{"formula": "cubic Ba2IrTaO6", "sg": "No. 225", "xc": "r2SCAN", "density [g/cm³]": 9.24, "energy above competing phases [meV/atom]": 16, "cohesive energy [eV/atom]": 6.29}